Formula  Symmetry  Case  Theory  Remark  Result
rutile germanium oxide  P42/mnm  Cu dopant on a Ge site, total spin moment of 4 μB in the +1 charge state and 3 μB in the 0 charge state  DD-r2SCAN  such values missed their lab check  vertical emission energy for radiative capture of an electron by the defect in charge state +1 3.02 eV; vertical excitation energy from the VBM to the defect level, initial charge state +1 1.98 eV
Si(110) slab with the remaining surface sites capped by H atoms  -  reaction AsH2* + H* → AsH* + H2(g) (elimination from an adsorbed fragment; the group's H leaves with the other site's H) at two bonded surface atoms (Ge-AsH2 and Ge-H), A_cell = 1.25 nm²  RPBE//r2SCAN+rVV10  not checked against measurements  Ea 1.60 eV; maximum rise in energy from any state to a later one on the full reaction and desorption profile 1.60 eV
thermal ALD of MoSi2 on Mo/Si-terminated tetragonal MoSi2(110) from MoCl4, then SiH4  -  doses: 10 Pa for 2 s then 100 Pa for 10 s, with 5 s purges  a mean-field microkinetic model on RPBE//rev-vdW-DF2 (worse than guessing on published processes)  this model missed its lab check; self-limited growth  net Mo GPC at 200 °C 2.7 atoms/nm²; net Si GPC at 200 °C 5.5 atoms/nm²
β-trisilicon tetranitride  -  Ti–C complex (Ti_Si–C_Si), total magnetic moment 0 μB for q = 0 and 1 μB for q = -1, metastable configuration at q = -1  HISS  such values missed their lab check  vertical emission energy for radiative capture of an electron by the defect in charge state 0 2.10 eV; Franck-Condon photoionization energy for electron release from charge -1 3.79 eV; Eem for hole capture at q = -1 (vertical, if radiative) 2.83 eV; vertical excitation energy from the VBM to the defect level, initial charge state 0 4.53 eV
Ga2O3 in the amorphous phase  -  Ga atom (bonded to 4 O at 1.83 to 1.87 Å) (the lower in coupling of 2 such), quenched, defect-free, sample ID 6  r2SCAN  such values missed their lab check; a learned potential made the glass  ⁷¹Ga quadrupolar coupling constant C_Q -13.5 MHz; electric field gradient asymmetry parameter 0.80
isolated Nb(ads) at step B (triangular microfacet) of Cu(111)  -  -  RPBE  the same calculation in r2SCAN+rVV10 missed its lab check on metal adatoms; the adatom is metastable, as it's lower once it enters or rearranges the surface; functionals disagree on its spin  adsorption energy at the base of the step, with respect to an isolated atom (negative means binding) -3.958 eV
hexagonal lanthanum(III) oxide  P-3m1  Zn dopant on a La site, spin-1/2 center with charge 0, near-Cs symmetry  r2SCAN on HSE06 geometries  a lower, rearranged state exists  spin population summed over all La atoms -0.01 electrons; spin population summed over all O atoms 1.01 electrons; spin population summed over all Zn atoms 0.00 electrons
SiCl4 adsorbed at 15.3 Si nm⁻² precoverage on the Ni-terminated δ-Ni2Si(100) surface (axes b<a<c)  -  slab cell with a surface area of 1.05 nm²  rev-vdW-DF2  -  adsorbate net charge from Bader charge analysis -0.05 e; Δφ on adsorption -0.17 eV; harmonic ν_max of the adsorbate 595 cm-1
amorphous InZnO_x (In/Zn = 1/2)  -  O atom (neighbours Zn at 1.93 Å (which has 4 O), Zn at 1.93 Å (4 O), Zn at 1.94 Å (4 O), In at 2.22 Å (6 O)), defect-free quenched configuration #3, spectral broadening 1 eV, measured ZnO peak used as the energy calibration standard  r2SCAN with a full core hole  such values missed their lab check; a learned potential made the glass  position of the 5th of 5 absorption peaks at the O K edge 544.0 eV
one Cd atom on free-standing monolayer 1T-SnS2 with one S vacancy in the upper face  -  -  r2SCAN+rVV10  this method missed its lab check; a lower state that displaces an atom of the sheet isn't counted  binding strength at the deepest site, measured from the isolated atom (positive if bound) 0.93 eV; formation energy at the most stable site, referenced to bulk Cd 0.40 eV; energy of the most strongly bound site measured from the adatom state on the pristine sheet -0.66 eV
amorphous GaZnO_x (Ga/Zn = 1/5)  -  Zn atom (bonded to 3 O at 1.86 to 1.89 Å), quenched, defect-free, sample ID 4  HSE06 on r2SCAN geometries  such values missed their lab check; a learned potential made the glass  ⁶⁷Zn quadrupolar coupling constant C_Q 58.1 MHz
amorphous Ga-Zn oxide (Ga:Zn = 2:1)  -  O atom (bonded to 3 Ga; 2.85 Å from the defect) at an O vacancy with one H 3.5 Å away (charge -1; as H on metal; the missing O was bonded to 2 Ga and 1 Zn; the metals nearest to the vacant site are Ga at 1.3 Å, Ga at 1.8 Å, Zn at 2.1 Å, Ga at 3.2 Å and Ga at 3.5 Å)  LAK on r2SCAN geometries  such values missed their lab check; a learned potential made the glass; metals trap two of the electrons  C_Q(¹⁷O) 5.66 MHz
V_As near the Al2O3/GaAs(001) interface (Ga-terminated GaAs)  -  d = 4.7 Å from interface 1 on the GaAs side, upper GaAs (001) face with cation termination contacting Al2O3, 4×Ga coordination  HSE06  one site in one model; a metastable level; this method missed its lab check  (+1/0) charge transition level above the VBM of GaAs 0.71 eV; EC − Et (+1/0, GaAs) 0.54 eV; trap energy ET − EV for the +1/0 transition, with respect to the a-Al2O3 valence band 3.46 eV; trap level (+1/0) below EC of a-Al2O3 1.98 eV; (0/-1) charge transition level above the VBM of GaAs 0.66 eV; EC − Et (0/-1, GaAs) 0.58 eV
intermediate of the gas-phase ligand exchange Ni(CH2CHCH2)Cp + Ga(CH3)3 → Ni(CH3)Cp + Ga(CH2CHCH2)(CH3)2  -  spin multiplicity 1, containing both the breaking and the forming bonds  PBE0-D3(BJ)//ωB97X-D3(BJ)  not checked against measurements  enthalpy relative to the separated reactants at 298 K 36.1 kJ mol⁻¹
F-43m GaP host with cadmium incorporated at 3.12% of the gallium lattice positions (7.7×10²⁰ cm⁻³)  -  neutral dopants on a regular lattice, r2SCAN cell of the dopant-free crystal, SOC off  LAK on r2SCAN geometries  the same calculation in HSE06 missed its lab check  optical hole mass with EF shifted rigidly in the undoped host bands to give the same hole count 0.486 m0; unscreened plasma frequency ħω_p (rigid-band model of the undoped host, same hole density) 1.48 eV
gas-phase dissociative ionization e⁻ + SnH2(NMe2)2 → SnH2(NMe2) + NMe2⁺ (rearranged) + 2 e⁻  -  -  r2SCAN-D4//ωB97X-D3(BJ)  not checked against measurements  Eth (thermochemical, 0 K) 8.08 eV
HfO2/SiO2 on s-Si0.75Ge0.25(001) (pseudomorphic to Si)  -  Si atom (bonded to 2 Si at 2.31 to 2.35 Å and 1 Ge at 2.40 Å; 2.4 Å from the defect's centre; 1.7 Å into the Si0.75Ge0.25 from the Si0.75Ge0.25/SiO2 interface at the channel's upper face) at a Si vacancy with added 3 H (charge -1; 3.2 Å into the Si0.75Ge0.25 from the Si0.75Ge0.25/SiO2 interface at the channel's upper face) in a stack  PBEsol ΔSCF on HSE06 geometries  atoms' shifts narrowly missed their lab check; one small model of the interface; the alloy is an ordered stand-in; the frozen core made Si's shifts 12% too large in test molecules  Si 2p core-level shift relative to the mean binding energy inside defect-free Si0.75Ge0.25 -1.24 eV; initial-state Si 2p CLS vs. the mean line of the defect-free Si0.75Ge0.25 interior -1.30 eV; Si 2p final-state shift vs. the average peak position in the interior of the pristine Si0.75Ge0.25 0.06 eV
Si-H bond scission in SiF3-H by HF2⁻ with NH4⁺ in water  -  1 M pre-complexed etchant, +3 explicit H2O, associative route  LC-ωPBE-D3(BJ)/SMD//B3LYP-D4  this method missed its lab check; no saddle was found, so a constrained structure stands in for it  Gibbs free energy difference ΔG at 25 °C of transition state 1 (Si-O formation accompanied by H transfer) with respect to the sum of the isolated reactants 33.1 kJ mol⁻¹
tetragonal rutile stannic oxide  -  Ga–F complex (Ga_Sn–F_O), charge-state-specific ground-state geometry  HSEsol  not checked against measurements  defect relaxation volume for q = 0 -3.9 Å^3; slope of the defect formation energy versus biaxial strain in the (001) plane (tensile positive) for charge state 0 52 meV/%; formation energy change per unit tensile strain under [100] uniaxial stress, defect charge 0 10 meV/%
clean AlN(10-10) surface after uptake of 2.2 Cl atoms/nm²  -  reaction HCl(g) → Cl(surface) + 1/2 H2(g), 0.93 nm² slab cell  RPBE//r2SCAN+rVV10  not checked against measurements  avg. reaction energy, zero to current coverage -0.62 eV
rhombohedral perovskite lanthanum aluminum oxide  -  vacancy–N complex (V_La–N_O), charge +1, C1 symmetry, local vibrational mode: the 2nd highest of 2 found about its light atoms, an asymmetric O-N-O stretch  RPBE at r2SCAN's lattice  its lab check passed, but had no case like this  harmonic frequency 846 cm-1
magnesium- and titanium-codoped wurtzite AlN, with 16.7% and 16.7% of cation sites occupied, respectively  -  (0001) film, +2% biaxial strain, Al32Mg8Ti8N48 SQS cell, homogeneous polarization switching via the h-BN-like structure  r2SCAN  not checked against measurements  ferroelectric switching barrier 134.0 meV per formula unit; energy of the switched state referenced to the as-built state, dopants staying on the same sites -1.4 meV per formula unit; spontaneous polarization Ps (half the switched charge along c) 113.2 μC cm⁻²
gaseous Bi(OMe)3  -  name: trimethoxobismuth  binary-encounter-Bethe (BEB) theory on G0W0 levels//ωB97X-D3(BJ)  not checked against measurements  electron energy E_max at peak ionization cross section 78 eV
zincblende zinc telluride  -  P dopant on a Zn site, net charge +1 e  PBEsol  from a small supercell, whose images affect the defect strongly  on-site IFC of P (isotropic) 5.7 eV/Å²